DFT results

NbSi₂C₂Sn [Imm2, #44], 3 GPa by DFT (r2SCAN) -> density of states within about 0.2 eV of the Fermi energy 0.420 states/eV per atom
BiSbSeTe₂ [C2/m, #12], -0.8% (100) biaxial strain by rev-vdW-DF2 -> atomic volume 31.6 Å^3/atom
HfV₂W₃ [Cmmm, #65] by SevenNet-l3i5 (machine-learned potential) -> incompressibility 227 GPa
W₂Cu [Fm3̄m, #225], constrained to the W₂Ni lattice by DFT-PBEsol -> mean nearest-neighbour distance 2.474 angstrom, average distance from the Cu site to its 8 nearest neighbors 2.474 angstrom
Hf₆FeTeS [P6̄, #174] by PET-OMat-S (machine-learned potential) -> incompressibility 118 GPa
Ti2Co21B6 [Fm-3m] by SevenNet-0 (machine-learned potential) -> atomic volume 9.9 Å^3/atom
NbMoN₂ [P6̄m2, #187], +2% biaxial strain in (0001), no Poisson relaxation by SevenNet-0 (machine-learned potential) -> strain energy E_s 16.62 meV per atom, mean in-plane stress σ_∥ (positive = tensile) 11.91 GPa
Ga₃N₂As [P3m1, #156] by PET-MAD-S 1.6 (machine-learned potential) -> atomic volume 14.6 Å^3/atom